DFT results

a-InGaZnO (In:Ga:Zn = 3:1:2), In atom (bonded to 6 O; 3.79 Å from the defect) at an O vacancy holding one H (charge +1; as H on metal; the missing O was bonded to 1 In, 1 Ga and 2 Zn; nearest metals Zn at 2.0 Å, Zn at 2.0 Å, In at 2.5 Å, Ga at 2.9 Å and Ga at 3.2 Å); LAK on r2SCAN geometries (remark: such values missed their lab check, which had only other elements; a learned potential made the glass; the sign means little, as η is near 1); ¹¹⁵In nuclear quadrupole coupling constant (C_Q) -295 MHz
single W adatom at a close-packed step of Ag(100); transition-state theory on PBEsol with r2SCAN+rVV10's prefactor (remark: the same calculation in r2SCAN+rVV10 missed its lab check on barriers; the adatom is metastable, as it's lower once it enters or rearranges the surface); jump rate per path parallel to the step at its foot, 25 °C 3900 s⁻¹; jump rate per path parallel to the step at its foot, 100 °C 220000 s⁻¹; jump rate per path parallel to the step at its foot, 250 °C 2.2e+07 s⁻¹; jump rate per path parallel to the step at its foot, 400 °C 2.9e+08 s⁻¹
elementary step Si₃H₈* → SiH₃SiH₂SiH₂* + H* on the Si termination of tetragonal MoSi₂(112) at 12.1 nm⁻² O precoverage, supercell area of 1.24 nm²; harmonic transition-state theory on optB88-vdW//rev-vdW-DF2 (remark: the same calculation in rev-vdW-DF2 missed its lab check on clean surfaces' barriers; the surface itself rearranges; the layer has a lower arrangement that the search missed; may include a further rebuilding of the surface; the saddle is mainly another motion than the bond's breaking); log10(k1/s⁻¹), forward step, T = 200 °C 2.4; log10(k1/s⁻¹), forward step, T = 300 °C 4.1; log10(k1/s⁻¹), forward step, T = 400 °C 5.2; log10 kb (s⁻¹ per site, unit coverages) at 300 °C 3.9
C15 Ni₂Lu, r2SCAN-relaxed structure; LAK + Boltzmann transport with a constant mean free path (remark: the same calculation in r2SCAN missed its lab check); Hall carrier density at 295 K from the absolute value of the average Hall coefficient 3.48 ×10²² cm⁻³; Hall mobility per nm of mean free path at 295 K 1.29 cm²/(V s)
gaseous BCl2(OtBu), name: (tert-butoxy)dichloroborane; PBE0-D3(BJ)//ωB97X-D3(BJ) (remark: not checked against measurements); VIE 10.44 eV; adiabatic IE 9.91 eV
boron nitride (BN) in F4̄3m, no. 216, Ga_B at the (111) intrinsic stacking fault, net charge 0 e; DFT-r2SCAN (remark: not checked against measurements); segregation energy at the site closest to the fault plane (negative = bound) -0.312 eV; Δγ per 1% of sites (dilute random solution estimate) -9.2 mJ/m²
gas-phase dissociative electron attachment e⁻ + PH2(iPr) → PH(iPr)⁻ + H; B2GP-PLYP-D3(BJ)//ωB97X-D3(BJ) (remark: not checked against measurements); minimum energy thermochemically required for the reaction at 0 K 2.40 eV
polar orthorhombic (Pca21) ZrO₂ with Ta on 12.5% of the cation sites and N on 6.25% of the anion sites, cell relaxed to zero stress, single Zr₂₈Ta₄O₆₀N₄ SQS, all units switched together through Pbcm, oxygen penetrating the cation planes; DFT-r2SCAN (remark: the same calculation in r2SCAN+rVV10 missed its lab check; real films switch at far lower fields); forward-switching intrinsic Ec, from the steepest gradient of the energy–polarization path 14.6 MV/cm; intrinsic coercive field from the maximum slope of the switching path, backward 13.6 MV/cm
splitting of NH₂NH* into co-products NH₂* and NH* on the (211) face of rhodium; RPBE//rev-vdW-DF2; activation energy (Ea) relative to the adsorbed reactant state 0.59 eV
non-crystalline Ga-Zn oxide of metal composition Ga:Zn = 1:1, Ga atom (bonded to 4 O; 2.68 Å from the defect) at an O vacancy holding one H (charge +1; as H on metal; the missing O was bonded to 3 Ga; nearest metals Ga at 1.7 Å, Ga at 2.0 Å, Ga at 2.7 Å, Zn at 3.2 Å and Zn at 3.2 Å); HSE06 on r2SCAN geometries (remark: such values missed their lab check; a learned potential made the glass); ⁷¹Ga NMR quadrupolar coupling parameter C_Q 21.3 MHz
2×1-reconstructed Si(100) with both atoms of each dimer terminated by one H apiece, reaction Si-H* + HfCl4 → Si-Cl* + HfHCl3, 1.18 nm² supercell, gas pressure 10 Pa; transition-state theory on rev-vdW-DF2//r2SCAN+rVV10 (remark: this method missed its lab check on sticking probabilities); activation energy of the reaction from the adsorbed state, from the local Arrhenius slope at 250 °C 1.09 eV; log10[k(250 °C)/s⁻¹] for the adsorbed precursor state reacting 1.5; log10 of the reverse rate constant in s⁻¹ at 250 °C 10.7; log10 of the reaction probability per surface collision at 250 °C -11.7
gas-phase dissociative electron attachment e⁻ + ZrCp → Zr⁻ + Cp; PBE0-D3(BJ)//ωB97X-D3(BJ) (remark: not checked against measurements; a ground state's spin is unsure; an atom's spin-orbit lowering may be too small); minimum energy thermochemically required for the reaction at 0 K 3.84 eV
PtO* → Pt* + O* on Pt(111); RPBE//rev-vdW-DF2 (remark: this method puts whole depositions too far uphill); ΔE_rxn (species adsorbed separately) 0.44 eV
amorphous WO₃ with 4.1 OH/nm² (model of the native oxide on W), reaction Ru(tmm)(CO)3 → Ru(tmm)(CO)2* + CO (Ru(tmm)(CO)3 = tricarbonyl(trimethylenemethane)ruthenium) at a full inhibitor layer of butylphosphonic acid (bound by BuPO3H2 + OH* → PC4H10O3* + H2O; 1.4 per nm²), 1.46 nm² supercell, gas pressure 10 Pa; transition-state theory on HSE06-D3(BJ)//r2SCAN+rVV10 (remark: not checked against measurements; an unconfirmed saddle; one patch of a glass that a learned potential made; with estimated vibrations); log10 of net reaction events per site per second at 150 °C, disregarding competing reactions -12.6; log10 of net reaction events per site per second at 250 °C, disregarding competing reactions -10.3; log10 of net reaction events per site per second at 350 °C, disregarding competing reactions -8.8
CsCl-type AgLi; RPBE; a-axis length 3.2397 Å [experiment: a = 3.17 Å (β, cP2)]
the reaction Si2H6* + Cl* → SiH3SiH2* + HCl* on Si-terminated NbSi2(10-12); rev-vdW-DF2; breaking Si-H bond distance at the TS 2.29 Å; dTS(H-Cl), forming bond 1.61 Å; absolute value of the transition-state imaginary frequency, frozen slab 823 cm-1; net Bader charge of the adsorbate at the transition state -0.57 e; change in forward activation energy on including zero-point energy -0.09 eV
Ru4Si3 in Pnma; rev-vdW-DF2 (remark: not checked against measurements); harmonic-level free energy change on formation from the elements at 200 °C -0.499 eV atom⁻¹; harmonic-level free energy change on formation from the elements at 300 °C -0.501 eV atom⁻¹; harmonic-level free energy change on formation from the elements at 400 °C -0.503 eV atom⁻¹
amorphous InGaZnO4, Ga atom (bonded to 4 O at 1.82 to 1.94 Å), defect-free, quenched sample 4; LAK on r2SCAN geometries (remark: such values missed their lab check; a learned potential made the glass); ⁷¹Ga NMR quadrupolar coupling parameter C_Q 24.7 MHz
MoOCl₄* + H* → MoOCl₃* + HCl* on Si-terminated Mo₃Si(110); harmonic transition-state theory on rev-vdW-DF2 (remark: this method missed its lab check on barriers; the saddle is only one stage's, and another may be higher; DFT didn't follow the whole path); log10 of the forward reaction rate per site in s⁻¹ at unit coverages and 200 °C 4.1; log10 of the forward reaction rate per site in s⁻¹ at unit coverages and 300 °C 5.9; log10 of the forward reaction rate per site in s⁻¹ at unit coverages and 400 °C 7.1; log10 kb (s⁻¹ per site, unit coverages) at 300 °C 8.1
a-InGaZnO (In:Ga:Zn = 5:1:6), O atom (bonded to 1 In and 3 Zn at 1.97 to 2.11 Å), defect-free, melt-quenched sample 1; DFT-r2SCAN (remark: such values missed their lab check; a learned potential made the glass); nuclear quadrupole coupling constant C_Q of ¹⁷O 2.16 MHz; quadrupolar asymmetry parameter ηQ 0.48
diamond (carbon), Niᵢ; r2SCAN with HSE06 band edges (remark: a lower state may be missing; such peaks were too low in GaN); PL peak position for radiative electron capture by the +1 charge state 4.07 eV
elementary step Al(N(CH₃)₂)2Cl* → Al(N(CH₃)₂)Cl* + N(CH₃)₂* on the Al termination of γ-TiAl(110); optB88-vdW//rev-vdW-DF2 (remark: the same calculation in rev-vdW-DF2 missed its lab check); activation energy (Ea) relative to the adsorbed reactant state 0.84 eV; apparent activation energy relative to the gas-phase reactant -2.04 eV
amorphous In-Ga oxide (In:Ga = 1:1), O atom (bonded to 3 Ga; 2.87 Å from the defect) at an O vacancy holding one H (charge +1; as H on metal; the missing O was bonded to 2 In and 1 Ga; nearest metals Ga at 1.7 Å, In at 2.1 Å, In at 2.8 Å, Ga at 3.1 Å and Ga at 3.2 Å); DFT-r2SCAN (remark: not checked against measurements; a learned potential made the glass; without the cell's charged background, about 0.2 eV higher per unit of positive charge; with the core hole its sign may differ); initial-state O 1s core-level binding energy shift relative to the O average in the defect-free film 0.76 eV; initial-state O 1s core-level binding energy shift relative to the same atom in the defect-free structure -0.08 eV
non-crystalline Ga-Zn oxide of metal composition Ga:Zn = 1:5, Zn atom (bonded to 4 O; 2.86 Å from the defect) at an O vacancy holding two H (charge 0; as two H on metals; the missing O was bonded to 2 Ga and 1 Zn; nearest metals Ga at 1.7 Å, Zn at 1.9 Å, Ga at 2.9 Å, Zn at 3.4 Å and Zn at 3.6 Å); DFT-r2SCAN (remark: such values missed their lab check; a learned potential made the glass; includes a lasting rearrangement of the glass); ⁶⁷Zn quadrupolar coupling constant C_Q 18.8 MHz; quadrupolar asymmetry parameter ηQ 0.84
SnAgLu in P6̄2m, no. 189, r2SCAN-relaxed structure; LAK + Boltzmann transport with a constant mean free path (remark: the same calculation in r2SCAN missed its lab check; so anisotropic that a polycrystal's value can lie far from the mean); weak-field ordinary Hall coefficient at 295 K with the magnetic field along the a axis -25.3 ×10⁻¹⁰ m³/C; low-field ordinary Hall coeff. (295 K, B ∥ c, n-type negative) 51.1 ×10⁻¹⁰ m³/C; orientationally averaged weak-field ordinary Hall coefficient at 295 K 0.143 ×10⁻¹⁰ m³/C
a-InGaZnO (In:Ga:Zn = 1:3:2), Ga atom (bonded to 4 O; 3.77 Å from the defect) at interstitial H (charge -1; as H on metal; nearest metals In at 1.8 Å, Zn at 2.0 Å, In at 2.8 Å, Ga at 2.9 Å and Zn at 3.2 Å); HSE06 on r2SCAN geometries (remark: such values missed their lab check; a learned potential made the glass; usually not the lowest form at this charge); ⁷¹Ga NMR quadrupolar coupling parameter C_Q 21.1 MHz
the reaction Ru(C6H6)(chd)* → Ru(cyclo[CCHCHCHCHCH])(chd)* + H* on Ru(0001), chd: 1,3-cyclohexadiene; optB88-vdW//rev-vdW-DF2 (remark: this method puts whole depositions too far uphill); ΔE_rxn (species adsorbed separately) -2.43 eV
platinum dialuminide (PtAl₂) in Fm3̄m, no. 225, fluorite structure, uniaxial tension along [110], all other stress components relaxed; DFT-r2SCAN (remark: not checked against measurements; approximate; only a few wavevectors were tested); ideal strength (true stress, limited by phonon instability) 23.9 GPa; tensile ε_eng at instability onset 17.5 %
ZnO(0001) (wurtzite, hydroxylated, 5.6 bridging OH/nm²), surface Zn atom (bonded to 5 O; 1.0 Å below the adsorbate-free surface's top heavy atom; one of 2 alike) beside the adsorbed product of the step OH* + aniline → NHPh* + H2O, 0.92 nm⁻² coverage; HSE06 ΔSCF on r2SCAN+rVV10 geometries (remark: the slab has an unscreened polarization field; the slab's own field lowers the top's lines by roughly 0.2 eV against the substrate's; its calibration, in a metal, may not carry over; the product may have lower forms); Zn 2p3/2 XPS binding energy referred to the vacuum level of the surface before adsorption and calibrated to a single measured peak 1024.20 eV
Y in place of Hf paired with a vacancy of O at the 180° domain wall on (100) in polar orthorhombic (Pca21) Hf0.5Zr0.5O2, with the tetragonal pattern reversed and the polar layers in register, cations ordered in planes that alternate along c, charge +1, defect at (0, 0, 0) and (0.25, -0.25, 0.25) of the non-polar parent's cell, 3-fold O site, one defect per 51 Å² of wall; LDA on r2SCAN+rVV10 geometries (remark: not checked against measurements; uncorrected for its images' field, which can attract the wall); magnitude of the defect energy difference between the two domains 0.007 eV
gas-phase dissociation GaMe2(iPr)⁻ → GaMe(iPr) + CH3⁻; ωB97M-V//ωB97X-D3(BJ) (remark: not checked against measurements; the ion is at best metastable); dissociation energy at 0 K 3.09 eV
beta-gallium sesquioxide, Ni_Ga, charge 0, spin 1/2, on the Ga site with 6 O at a mean 2.00 Å, about C1 symmetry, nucleus: O with 3 Ga at 1.88 to 2.12 Å and 1 Ni at 1.97 Å, 1.97 Å from the atom with the most spin; r2SCAN on HSE06 geometries (remark: in a test radical the isotropic part was over 25% off the all-electron value); ¹⁷O isotropic hyperfine coupling constant -17.1 MHz; ¹⁷O dipolar hyperfine coupling T (A∥ = a_iso + 2T) -0.73 MHz